DFT results

Formula & Symmetry & Case & Functional & Closest Ar-Mo contact [angstrom] & Ar offset from the nearest ideal Mo position [angstrom] \\
\hline
cubic Mo & Im$\bar{3}$m & interstitial argon (Ar$_{i}$), most favorable position, Ar 4-fold coordinated by Mo & r2SCAN meta-GGA & 2.21 & 1.76 \\